DFT results

formula, space group, measured, theory, electron effective mass m* [m0]
perovskite barium stannate, -, "BaSnO3 (cubic perovskite, Pm-3m): electron mass = 0.36 m_e (film, 7.6e+20 carriers per cm³, degenerate n-type, raised by nonparabolicity)", "r²SCAN, without spin-orbit coupling, over all directions", 0.20
calcite-type GaBO3, R-3c, -, "r²SCAN, without spin-orbit coupling, over all directions", 0.59
monoclinic Tl2TeS4, C2/m, -, "r²SCAN+rVV10, without spin-orbit coupling, over all directions", 0.36
rhombohedral SnLa2CaO6, R-3, -, "r²SCAN, without spin-orbit coupling, over all directions", 0.86
rhombohedral In2Zn2O5, R3m, -, "HSE06 with spin-orbit coupling where it matters, over all directions", 0.24
cubic Cu7AsS6, P213, -, "r²SCAN, without spin-orbit coupling, over all directions", 0.40
Zn4Ta2O9, P-3c1, -, "r²SCAN, without spin-orbit coupling, over all directions", 0.54
tetragonal thallium metaphosphate (TlPO3), P-421c, -, "HSE06 with spin-orbit coupling where it matters, over all directions", 0.88
Zn2InPN4, Pc, -, r²SCAN, 0.27
tetragonal ZnSrSe2, P-4m2, -, "r²SCAN+rVV10, without spin-orbit coupling, over all directions", 0.21
spinel ZnGa2O4, Fd-3m, -, "HSE06 with spin-orbit coupling where it matters, over all directions", 0.28
orthorhombic ZnCd2S3, Imm2, -, "r²SCAN+rVV10, without spin-orbit coupling, over all directions", 0.17